DFT results

At the r²SCAN+rVV10 level, Ba3TeSe2 [Immm] shows a Vzz(Te) of 2.49 ×10²¹ V/m², a Te quadrupolar asymmetry parameter ηQ of 0.72, a Vzz(Se) of 1.26 ×10²¹ V/m² and a Se quadrupolar asymmetry parameter ηQ of 0.49. According to r²SCAN shifted to the HSE06 gap, VCaTeO6 [P-31c] has a photon energy hν at the 1 per micron onset of direct absorption of 3.01 eV, a calculated absorption onset relative to the band gap of 0.12 eV, a photon energy hν at the 10 per micron onset of direct absorption of 3.73 eV, a direct optical absorption coefficient α at λ = 589 nm of 0.00 per μm and an ideal solar cell efficiency η (thickness L = 0.5 μm, direct absorption) of 3.8 %. At the r²SCAN+rVV10 shifted to the HSE06 gap level, C12H22B12Cl12N4 [P-1] shows a photon energy hν at the 1 per micron onset of direct absorption of 5.71 eV, a calculated absorption onset relative to the band gap of 1.01 eV, a photon energy hν at the 10 per micron onset of direct absorption of 6.16 eV, a direct optical absorption coefficient α at λ = 589 nm of 0.00 per μm and an ideal solar cell efficiency η (thickness L = 0.5 μm, direct absorption) of 0.0 %. At the DFT-r2SCAN level, Zn8RhSc3 [R3m] shows a D(EF) of 0.41 per eV per atom.